Calculated properties

Compound & Symmetry & System & Functional & Remark & Result \\
\hline
La6In2O & Fm-3m & neutral In vacancy, 36-atom cell & HSEsol & - & electronic DOS in a window of about ±0.4 eV centered on the Fermi energy 0.789 states/eV per atom \\
tetragonal Mg12In3Bi & P4/mmm, no. 123 & - & r2SCAN & doubtful & electronic DOS in a window of about ±0.4 eV centered on the Fermi energy 0.349 states/eV per atom \\
Ni3Sn & I4/mmm & Al substituting for Sn, 1 in 8 & HSE06 & - & electronic DOS in a window of about ±0.4 eV centered on the Fermi energy 0.418 states/eV per atom \\
tetragonal V4AgS8 & I-4m2, no. 119 & - & HSE06 & - & electronic DOS in a window of about ±0.4 eV centered on the Fermi energy 0.522 states/eV per atom \\
TiW2Mn & P4/nmm & - & vdW-DF2 & - & electronic DOS in a window of about ±0.4 eV centered on the Fermi energy 0.675 states/eV per atom \\
tetragonal Sr2AuZn4Sn3 & P-4m2, no. 115 & - & HSE06 & - & electronic DOS in a window of about ±0.4 eV centered on the Fermi energy 0.284 states/eV per atom \\
Mg5Y & R32 & neutral Mg-on-Y antisite, 24-atom cell & MGGAC & - & electronic DOS in a window of about ±0.4 eV centered on the Fermi energy 0.469 states/eV per atom \\
monoclinic Ni3Ag7Cu2Sn4 & Pm, no. 6 & Co at the Cu position (next to 4 Ag, 4 Ni and 4 Sn), 1 in 4 & r2SCAN & - & electronic DOS in a window of about ±0.4 eV centered on the Fermi energy 0.397 states/eV per atom; spin polarization near the Fermi level -5.21 %; cell spin magnetic moment 2.132 μ_B; highest spin moment of any atom 1.870 μ_B \\
tetragonal Sr2MgCu3As4 & P-4m2, no. 115 & P at the As position (site 2 of 3), 1 in 16 & PBEsol & - & electronic DOS in a window of about ±0.4 eV centered on the Fermi energy 0.169 states/eV per atom \\
cubic Ta & Im-3m, no. 229 & - & AM05 & - & electronic DOS in a window of about ±0.4 eV centered on the Fermi energy 1.310 states/eV per atom \\
Hf3Te2 & I4/mmm & Mo substituting for Hf (13-fold site), 1 in 15 & rev-vdW-DF2 & - & electronic DOS in a window of about ±0.4 eV centered on the Fermi energy 0.541 states/eV per atom \\
Fe3CoPd2Ni6 & Pm & Ga substituting for Fe (next to 9 Ni and 3 Pd), 1 in 6 & PBEsol & - & electronic DOS in a window of about ±0.4 eV centered on the Fermi energy 0.804 states/eV per atom; spin polarization near the Fermi level -47.78 %; cell spin magnetic moment 25.39 μ_B; highest spin moment of any atom 2.921 μ_B \\
tetragonal DyOs2Si2 & I4/mmm, no. 139 & - & HISS & - & electronic DOS in a window of about ±0.4 eV centered on the Fermi energy 0.748 states/eV per atom; spin polarization near the Fermi level -50.30 %; highest spin moment of any atom 4.684 μ_B \\
Sc3MgO & Pm-3m & - & r2SCAN & - & electronic DOS in a window of about ±0.4 eV centered on the Fermi energy 0.607 states/eV per atom; G_VRH 67.82 GPa; aggregate Young's modulus Y (VRH) 162.7 GPa; c11 161.0 GPa; c12 54.91 GPa; c44 79.92 GPa \\
tetragonal Ti10TaNbSb4 & I-42m, no. 121 & - & LDA & - & electronic DOS in a window of about ±0.4 eV centered on the Fermi energy 1.405 states/eV per atom \\
tetragonal Zr4PtSi & P4/mcc, no. 124 & - & r2SCAN+rVV10+SOC & - & electronic DOS in a window of about ±0.4 eV centered on the Fermi energy 0.893 states/eV per atom \\
Ag3BiSe4 & I-42m & Hg substituting for Ag (site 1 of 2), 1 in 12 & HSE12s & - & electronic DOS in a window of about ±0.4 eV centered on the Fermi energy 0.208 states/eV per atom \\
Cu2TiTe3 & - & I substituting for Te (next to 3 Cu and 2 Ti) in a sheet, 8.33% I & HSE06 & - & electronic DOS in a window of about ±0.4 eV centered on the Fermi energy 0.306 states/eV per atom \\
tetragonal Mo6PtNi & P4/mmm, no. 123 & Re at the Mo position (next to 8 Mo and 4 Ni), 1 in 24 & HSE06 & - & electronic DOS in a window of about ±0.4 eV centered on the Fermi energy 0.625 states/eV per atom \\
trigonal Ca3PdGa3Ge2 & P31m, no. 157 & Sn at the Ge position, 1 in 6 & r2SCAN+SOC & - & electronic DOS in a window of about ±0.4 eV centered on the Fermi energy 0.328 states/eV per atom \\
tetragonal BaRhAl6 & P4/mmm, no. 123 & Si at the Al position (next to 5 Al), 1 in 24 & r2SCAN+SOC & - & electronic DOS in a window of about ±0.4 eV centered on the Fermi energy 0.341 states/eV per atom \\
γ-TiAl & - & Pb at the Ti position, 1 in 16 & HISS & - & electronic DOS in a window of about ±0.4 eV centered on the Fermi energy 0.474 states/eV per atom \\
A15 V3Sn & - & Mo at the vanadium position, 4.17% Mo & AM05 & - & electronic DOS in a window of about ±0.4 eV centered on the Fermi energy 1.328 states/eV per atom \\
monoclinic Ca2PtGe2 & C2/m, no. 12 & neutral antisite Ge on the Pt sublattice, 30-atom cell & PBEsol & - & electronic DOS in a window of about ±0.4 eV centered on the Fermi energy 0.385 states/eV per atom \\
NbWS3Te & Pmm2 & - & rVV10 & - & electronic DOS in a window of about ±0.4 eV centered on the Fermi energy 0.512 states/eV per atom; G_VRH 26.22 GPa; aggregate Young's modulus Y (VRH) 66.27 GPa; Poisson's ratio (Hill) 0.264 \\
hexagonal Pt2Sn3 & P63/mmc, no. 194 & - & LDA (VWN) & - & electronic DOS in a window of about ±0.4 eV centered on the Fermi energy 0.344 states/eV per atom \\
Fe2Rh4Pt3 & C2/m & - & r2SCAN & not the ground state & electronic DOS in a window of about ±0.4 eV centered on the Fermi energy 0.931 states/eV per atom; spin polarization near the Fermi level -2.63 %; highest spin moment of any atom 3.482 μ_B \\
tetragonal Ca2RuIr3Si4 & P-4m2, no. 115 & - & vdW-DF-C09 & - & electronic DOS in a window of about ±0.4 eV centered on the Fermi energy 0.457 states/eV per atom \\
tetragonal YC2 & - & - & PBEsol & - & electronic DOS in a window of about ±0.4 eV centered on the Fermi energy 0.254 states/eV per atom \\
monoclinic ScIrO4 & P21/c, no. 14 & - & BLYP & - & electronic DOS in a window of about ±0.4 eV centered on the Fermi energy 0.585 states/eV per atom \\
Zr2Fe3Si & P63/mmc & Hf substituting for Zr, 8.33% Hf & GAM & - & electronic DOS in a window of about ±0.4 eV centered on the Fermi energy 0.621 states/eV per atom; spin polarization near the Fermi level -0.86 %; cell spin magnetic moment 27.34 μ_B; highest spin moment of any atom 1.962 μ_B \\
delafossite PtCoO2 & - & Ni at the Co position, 14.3% Ni & WC & - & electronic DOS in a window of about ±0.4 eV centered on the Fermi energy 0.377 states/eV per atom; spin polarization near the Fermi level 18.65 %; cell spin magnetic moment 1.375 μ_B; highest spin moment of any atom 1.011 μ_B \\